| formula | case | method | remark | E_TS(covered) − E_TS(clean), both relative to the gas phase [eV] |
|---|---|---|---|---|
| reaction Si2Cl6* → 2 SiCl3* on Co/Si-terminated CoSi(100) precovered with 0.6 iPr-dad per nm² | 1.56 nm² cell, iPr-dad: 1,4-diisopropyl-1,4-diazabutadiene | rev-vdW-DF2 | this method missed its lab check on clean surfaces' barriers; the saddle is mainly another motion than the bond's breaking; the clean surface's cell may differ in width; further bonds break past the saddle | 0.06 |
| reaction chd* → cyclo[CH2CHCHCHCHCH]* + H* on Ru(0001) precovered with 1.9 (MeCp) per nm² | 1.59 nm² cell, chd: 1,3-cyclohexadiene | optB88-vdW//rev-vdW-DF2 | the same calculation in rev-vdW-DF2 missed its lab check on clean surfaces' barriers; the clean surface's cell may differ in width | 0.51 |
| the reaction Ir(hfac)(CO)2* → Ir(CF3C(O)CC(CF3)O)(CO)2* + H* on Ir(211) precovered with 4.4 Al per nm² | 1.82 nm² cell, hfac: hexafluoroacetylacetonate | RPBE//rev-vdW-DF2 | the barrier may be too high, as the path starts above the reactants' lowest state; the clean surface's value is doubtful | -0.92 |
| elementary step Al(CH3CH(CH2)CH3)3(ads) → Al(CH3CH(CH2)CH3)2(ads) + CH3CH(CH2)CH3(ads) on O-precovered RuAl(100) (Al termination, 13.6 O nm⁻²) | slab cell with a surface area of 1.61 nm² | r²SCAN+rVV10//rev-vdW-DF2 | the same calculation in rev-vdW-DF2 missed its lab check on clean surfaces' barriers; the layer has a lower arrangement that the search missed; the saddle has no imaginary mode on a rigid slab; the surface itself rearranges; the layer rearranges into a lower form than its reference; the search may have missed a lower arrangement of the layer; may include a further rebuilding of the surface; the clean surface was searched harder than the layer; it binds differently on the clean surface | -2.00 |